DFT results

When the etch step (*O)3SiF + HF(g) + H2O(g) → (*O)2SiF2 + *OH + H2O(g) (HF breaking the Si-O back bond, with H2O as the proton's relay) on α-cristobalite SiO2(101) with 4.9 ≡Si-OH per nm² (one OH per surface Si bearing it) (1.63 nm² supercell) is calculated with ωB97M-V//r2SCAN+rVV10 with a CCSD(T) cluster correction (remark: r2SCAN+rVV10 missed its lab check on barriers; a lower path may exist), the barrier height measured from the adsorbed state is 1.48 eV, the ETS relative to the separated reactants is 0.32 eV and the reverse barrier from the adsorbed products is 0.63 eV. When Cp adsorbed on Mo(110) precovered with 11.4 O per nm² (supercell area of 1.75 nm²) is calculated with rev-vdW-DF2 (remark: the layer has a lower arrangement that the search missed), the d(C_ads–Mo_surf), shortest is 2.35 Å and the adsorbate C–C bond length is 1.43 Å.